Computed values

Compound; Space group; System; experimental value; Method; Result
yavapaiite-type BaGeP2O8; No. 12; -; -; WC; calculated minimum vertical band gap 4.667 eV
InAl3P3Sb; No. 156; -; -; HSE06; calculated minimum vertical band gap 1.049 eV
AgHg2AlTe4; I-42m; at 6 GPa; -; GW (G₀W₀@r2SCAN); calculated minimum vertical band gap 1.354 eV
chalcopyrite CuBSe2; No. 122; -; -; HISS+SOC; calculated minimum vertical band gap 2.710 eV
Ga7Sb5As2; No. 160; pressure: 1 GPa; -; HSE06; calculated minimum vertical band gap 0.250 eV
FrGaO2; No. 122; (001) in-plane biaxial strain of -3.6%, no out-of-plane cell relaxation; -; HSE12; calculated minimum vertical band gap 5.494 eV
SbOF; No. 166; -; -; DD-r2SCANH; calculated minimum vertical band gap 5.621 eV
CsInW2O8; No. 164; -; -; evGW0@r2SCAN; calculated minimum vertical band gap 7.166 eV
Ca3Se2Te; No. 164; pressure: 2 GPa; -; DD-PBE0; calculated minimum vertical band gap 3.264 eV
rhombohedral Al4C3; -; shear strain of +1.8% between the [0001] and [11-20] directions; -; HSE06; "calculated minimum vertical band gap 2.872 eV; strain energy 1.345 meV atom⁻¹; shearing stress (τ) 2.090 GPa"
HfO2; No. 29; uniaxial strain ε = -4.5% along [001]; unstrained HfO2 (phase not stated): smallest direct gap 5.9 eV; r2SCAN0; calculated minimum vertical band gap 7.223 eV
AlPSiSe; No. 156; -; -; HSE06+D3(BJ); calculated minimum vertical band gap 2.626 eV
Ga4AlPAs4; No. 160; biaxial ε_∥ = -1.5%, (0001) plane; -; HSE06; "calculated minimum vertical band gap 1.711 eV; strain energy 5.741 meV atom⁻¹; average in-plane stress (tensile positive) -2.800 GPa"
AgCuGa2Te3S; No. 8; (001) in-plane biaxial strain of +3%, no out-of-plane cell relaxation; -; HISS; "calculated minimum vertical band gap 0.762 eV; strain energy 17.74 meV atom⁻¹; average in-plane stress (tensile positive) 3.438 GPa"
Ba2SSe; R-3m; -2.4% uniaxial strain along [0001]; -; N12-SX; calculated minimum vertical band gap 3.212 eV
MgHgZn2Te4; No. 115; using the CdHgZn2Te4 cell parameters; -; LDA; calculated minimum vertical band gap 0.502 eV
Hf2TiS4Se2; No. 8; -; -; r2SCAN+rVV10; calculated minimum vertical band gap 1.132 eV
Li2PbGeS3Se; No. 8; biaxial ε_∥ = -1%, (010) plane; -; HSE06; calculated minimum vertical band gap 2.921 eV
CsTiO6Br; No. 149; using the CsTiO6I cell parameters; -; DSH; calculated minimum vertical band gap 4.315 eV
SnMgSe2; No. 186; uniaxially strained by +1.6% along [1-100], zero transverse strain; -; DD-PBE0; calculated minimum vertical band gap 2.120 eV
HfTiGe2O8; No. 82; pressure: 2 GPa; -; HSE06; calculated minimum vertical band gap 4.385 eV
Si; No. 11; -; Si (Fd-3m): smallest direct gap 3.3 eV (approximate direct optical transition threshold); LDA; calculated minimum vertical band gap 0.191 eV
Ga3Al4Sb7; No. 160; -; -; HISS+SOC; calculated minimum vertical band gap 1.202 eV
InAlSb2; No. 156; -; -; HSE06; calculated minimum vertical band gap 0.955 eV